Computed values

| Crystal | System | Method | IP [eV] |
|---|---|---|---|
| CdCl2 | sheet, +0.8% biaxial strain in its plane | LAK | 8.61 |